{"formula": "gas-phase reaction AuMe(NCMe) → AuMe + MeCN", "case": "NCMe: acetonitrile", "xc": "PBE0-D3(BJ)", "r(Au-N), leaving ligand, reactant geometry [Å]": 2.035, "total Wiberg-Mayer bond order to the leaving ligand": 0.33, "k_rel (relaxed force constant) of the bond undergoing dissociation [N/m]": 152, "sum of Bader atomic charges over the leaving ligand in the reactant [e]": 0.07, "ΔE_elec for dissociation into unrelaxed fragments [kJ/mol]": 116}